{"formula": "Al substituting for Hf at the 180° domain wall on (010) in ferroelectric orthorhombic (Pca2_1) HfO2", "case": "tetragonal pattern not reversed, polar layers in register, biaxially strained -2% across the polar axis, charge -1, defect at (0, 0, 0) of the non-polar parent's unit cell, 52 Å² of wall per defect", "xc": "HSE06 on r2SCAN+rVV10 geometries", "remark": "not checked against measurements; uncorrected for its images' field, which can attract the wall", "absolute energy difference between the two domains [eV]": 0.000}